First-principles data

V₄AuAlB₂ [P-6m2], on the lattice of V4AuAlC2 | HSE06 | calculated band gap: 0.00 eV
Rb2CaMgSb2 [P-4m2], -0.5% uniaxial strain along [001] | GW (G0W0@PBEsol) | calculated band gap: 1.83 eV
AsN₉ [R-3] | MVS | calculated band gap: 3.97 eV
Zr₂W₂N₃ [C2/m], +1.6% uniaxial strain along [100] | HISS | calculated band gap: 0.00 eV